DFT results

r²SCAN on HSE06 geometries run on alpha-GaN, (Mn_Ga + Sc_Ga) complex, charge +1, spin 3/2, about Cs symmetry, nucleus: Sc with 4 N at 2.04 to 2.12 Å, part of the defect, 3.16 Å from the atom with the most spin (remark: not checked against measurements; the sign means little, as η is near 1) finished: eQV_zz/h at the ⁴⁵Sc nucleus = 5.94 MHz